At the r2SCAN+rVV10 level, C1 S1 Se1 Ta2 (P3m1) shows an interlayer sliding barrier of 2.23 meV Å⁻² and a sliding energy barrier (higher value if there are two interlayer gaps) of 2.23 meV Å⁻².